Calculated properties

We ran a search for surface states (r²SCAN) on In5As3Se3 (Cm) (remark: may differ on a face or cut of like energy) and found that its computed total in-gap energy width of surface states is 0.00 eV, its computed band gap narrowing due to occupied surface states is 0.00 eV and its computed extent of unoccupied surface states into the band gap is 0.00 eV.